DFT results

crystal & case & functional & remark & result \\
\hline
AbbA BccB stacking configuration of a parallel GaSe bilayer & at -4% biaxial strain, sites lettered from the bottom, anions in capitals & HSE06-D3(BJ) on r2SCAN+rVV10 geometries & not checked against measurements & electrostatic potential step Δφ across the slab (vacuum above minus below) -14.2 mV \\
SnSSe (S-Sn-Se from the bottom) on GaSe bilayer in AbbA CaB stacking & sites lettered from the bottom, anions in capitals, strained to a common lattice & optB86b-vdW & not checked against measurements & electrostatic potential step Δφ across the slab (vacuum above minus below) 253.1 mV; interlayer shear mode frequency in the rigid-layer approximation 14.9 cm-1; out-of-plane rigid-layer mode frequency 26.6 cm-1 \\
antiparallel bilayer of CdI2-type ZnBr2 on GaSe in AbbA CbA stacking & sites lettered from the bottom, anions in capitals, strained to a common lattice & rev-vdW-DF2 & not checked against measurements & electrostatic potential step Δφ across the slab (vacuum above minus below) 85.1 mV; interlayer shear mode frequency in the rigid-layer approximation 13.7 cm-1; out-of-plane rigid-layer mode frequency 26.2 cm-1 \\
bilayer of H-MoSTe (S-Mo-Te from the bottom) midway between AbA BaB and AbA CbC stacking & sites lettered from the bottom, anions in capitals & optB86b-vdW & not checked against measurements; rough, as the gap is nearly or fully closed & electrostatic potential step Δφ across the slab (vacuum above minus below) 2563.9 mV \\
bilayer of GaSe-type Ga2SSe (S-Ga-Ga-Se from the bottom) in AbbA BccB stacking & sites lettered from the bottom, anions in capitals & rev-vdW-DF2 in Quantum ESPRESSO on VASP's geometries & not checked against measurements; a Janus layer's step is sensitive to this code's pseudopotentials & electrostatic potential step Δφ across the slab (vacuum above minus below) 342.3 mV \\
AbC CbA-stacked SnSSe/PtSe2 heterobilayer with SnSSe on top, ordered S-Sn-Se from the bottom & sites lettered from the bottom, anions in capitals, strained to a common lattice & rev-vdW-DF2 & not checked against measurements; rough, as the gap is nearly or fully closed & electrostatic potential step Δφ across the slab (vacuum above minus below) 322.5 mV \\
parallel bilayer of GaSe-type AlSe on HfSe2 midway between AbC AbbA and AbC BccB stacking & sites lettered from the bottom, anions in capitals, strained to a common lattice & optB86b-vdW & not checked against measurements & electrostatic potential step Δφ across the slab (vacuum above minus below) 80.2 mV \\
AbC CbA-stacked ZrSSe/SnSe2 heterobilayer with ZrSSe on top, ordered Se-Zr-S from the bottom & sites lettered from the bottom, anions in capitals, strained to a common lattice & optB86b-vdW & not checked against measurements & electrostatic potential step Δφ across the slab (vacuum above minus below) -25.4 mV \\
parallel bilayer of MgBr2 on GaSe midway between AbbA BcA and AbbA CaB stacking & sites lettered from the bottom, anions in capitals, strained to a common lattice & optB86b-vdW & not checked against measurements & electrostatic potential step Δφ across the slab (vacuum above minus below) 107.3 mV \\
a bilayer of BiTeCl (Te-Bi-Cl from the bottom) in AbC BaC stacking & sites lettered from the bottom, anions in capitals & rev-vdW-DF2 & not checked against measurements & electrostatic potential step Δφ across the slab (vacuum above minus below) -1901.7 mV; interlayer shear mode frequency in the rigid-layer approximation 14.1 cm-1; out-of-plane rigid-layer mode frequency 22.7 cm-1 \\
2L In2S3 (α-In2Se3 type, fourfold sides outward, AbBcA BaCcB) & under a vertical pressure of 8 GPa, sites lettered from the bottom, anions in capitals & HSE06-D3(BJ) on r2SCAN+rVV10 geometries & not checked against measurements; a layer's own planes slip at some shifts, so it may keep its form only by symmetry & electrostatic potential step Δφ across the slab (vacuum above minus below) -9.1 mV \\
bilayer of GaSe-type Ga2SeTe (Se-Ga-Ga-Te from the bottom) on SnSe2 in AbC AccA stacking & sites lettered from the bottom, anions in capitals, strained to a common lattice & HSE06-D3(BJ) on r2SCAN+rVV10 geometries & not checked against measurements & electrostatic potential step Δφ across the slab (vacuum above minus below) 392.3 mV \\
bilayer GaSe-structure In2SeTe in AbbA BccB stacking with Se faces meeting at the interface (Te-In-In-Se below, Se-In-In-Te above) & sites lettered from the bottom, anions in capitals & rev-vdW-DF2 & not checked against measurements & electrostatic potential step Δφ across the slab (vacuum above minus below) 20.4 mV; interlayer shear mode frequency in the rigid-layer approximation 13.9 cm-1; out-of-plane rigid-layer mode frequency 22.3 cm-1; average electrostatic potential at the top-layer atoms relative to the bottom-layer atoms 17.9 mV \\
parallel bilayer of GaSe-type AlSe in AbbA BccB stacking & sites lettered from the bottom, anions in capitals & optB86b-vdW & not checked against measurements & electrostatic potential step Δφ across the slab (vacuum above minus below) -1.1 mV; interlayer shear mode frequency in the rigid-layer approximation 14.9 cm-1; out-of-plane rigid-layer mode frequency 29.8 cm-1; average electrostatic potential at the top-layer atoms relative to the bottom-layer atoms -2.1 mV \\
parallel bilayer of CdI2-type ZnBr2 on HfSe2 in AbC CaB stacking & sites lettered from the bottom, anions in capitals, strained to a common lattice & rev-vdW-DF2 & not checked against measurements & electrostatic potential step Δφ across the slab (vacuum above minus below) 110.2 mV \\
SnS2-supported PtSSe layer (Se-Pt-S bottom to top) in the registry halfway between AbC AbC and AbC BcA & sites lettered from the bottom, anions in capitals, strained to a common lattice & optB86b-vdW & not checked against measurements & electrostatic potential step Δφ across the slab (vacuum above minus below) -711.0 mV \\
bilayer of GaSe-type GaInS2 (S-In-Ga-S from the bottom) on PtSe2 in AbC CaaC stacking & sites lettered from the bottom, anions in capitals, strained to a common lattice & optB86b-vdW & not checked against measurements & electrostatic potential step Δφ across the slab (vacuum above minus below) 336.4 mV \\
bilayer of H-MoSeTe (Se-Mo-Te from the bottom) in AbA BaB stacking & sites lettered from the bottom, anions in capitals & r2SCAN+rVV10 & not checked against measurements & electrostatic potential step Δφ across the slab (vacuum above minus below) 1442.1 mV; electron transfer from the bottom layer to the top layer 4.38 ×10¹² cm⁻² \\
5-layer stack of H-MoTe2 in AbA BcB AbA CaC AbA stacking & sites lettered from the bottom, anions in capitals & HSE06-D3(BJ) on r2SCAN+rVV10 geometries & not checked against measurements & electrostatic potential step Δφ across the slab (vacuum above minus below) 2.2 mV; out-of-plane 2D polarization (positive upward) 0.019 pC/m \\
AbC AbC-stacked parallel CdCl2-on-HfSe2 heterobilayer & sites lettered from the bottom, anions in capitals, strained to a common lattice & HSE06-D3(BJ) on r2SCAN+rVV10 geometries & not checked against measurements & electrostatic potential step Δφ across the slab (vacuum above minus below) 53.3 mV \\
antiparallel bilayer of GaSe-type AlSe on ZrS2 midway between AbC AccA and AbC BaaB stacking & sites lettered from the bottom, anions in capitals, strained to a common lattice & optB86b-vdW & not checked against measurements & electrostatic potential step Δφ across the slab (vacuum above minus below) 89.8 mV \\
monolayer MgCl2 on monolayer HfS2 in antiparallel AbC BaC stacking & sites lettered from the bottom, anions in capitals, strained to a common lattice & HSE06-D3(BJ) on r2SCAN+rVV10 geometries & not checked against measurements & electrostatic potential step Δφ across the slab (vacuum above minus below) 53.8 mV \\
BP–WSSe bilayer in AbA Ba stacking, with BP on the Se face of WSSe (S-W-Se from the bottom) & sites lettered from the bottom, anions in capitals, strained to a common lattice & HSE06-D3(BJ) on r2SCAN+rVV10 geometries & not checked against measurements & electrostatic potential step Δφ across the slab (vacuum above minus below) 792.0 mV \\
a bilayer of H-WSeTe (Se-W-Te from the bottom) in AbA BcB stacking & sites lettered from the bottom, anions in capitals & r2SCAN+rVV10 & not checked against measurements & electrostatic potential step Δφ across the slab (vacuum above minus below) 1344.0 mV; electron transfer from the bottom layer to the top layer 4.93 ×10¹² cm⁻² \\
parallel bilayer of GaSe-type AlSe on GaSe in AbbA BccB stacking & sites lettered from the bottom, anions in capitals, strained to a common lattice & optB86b-vdW & not checked against measurements & electrostatic potential step Δφ across the slab (vacuum above minus below) 23.5 mV; interlayer shear mode frequency in the rigid-layer approximation 14.2 cm-1; out-of-plane rigid-layer mode frequency 27.5 cm-1 \\
bilayer of PtSSe (S-Pt-Se from the bottom) on PtSe2 in AbC BaC stacking & sites lettered from the bottom, anions in capitals, strained to a common lattice & optB86b-vdW & not checked against measurements & electrostatic potential step Δφ across the slab (vacuum above minus below) 362.2 mV; interlayer shear mode frequency in the rigid-layer approximation 19.8 cm-1; out-of-plane rigid-layer mode frequency 29.2 cm-1 \\
a bilayer of HfSSe (S-Hf-Se from the bottom) on GaSe midway between AbbA BaC and AbbA CbA stacking & sites lettered from the bottom, anions in capitals, strained to a common lattice & optB86b-vdW & not checked against measurements & electrostatic potential step Δφ across the slab (vacuum above minus below) -67.7 mV \\
stack of two MoSSe monolayers with opposing dipoles (Se-Mo-S/S-Mo-Se) in the AbA BcB arrangement & under a vertical pressure of 1 GPa, sites lettered from the bottom, anions in capitals & rev-vdW-DF2 & not checked against measurements & electrostatic potential step Δφ across the slab (vacuum above minus below) -91.9 mV; interlayer shear mode frequency in the rigid-layer approximation 23.7 cm-1; out-of-plane rigid-layer mode frequency 39.9 cm-1; energy separation of the two uppermost valence bands at the K point 96 meV; average electrostatic potential at the top-layer atoms relative to the bottom-layer atoms -89.7 mV \\
AbbA CaB-stacked parallel CdCl2-on-GaSe heterobilayer & sites lettered from the bottom, anions in capitals, strained to a common lattice & optB86b-vdW & not checked against measurements & electrostatic potential step Δφ across the slab (vacuum above minus below) 48.2 mV; interlayer shear mode frequency in the rigid-layer approximation 14.9 cm-1; out-of-plane rigid-layer mode frequency 28.3 cm-1 \\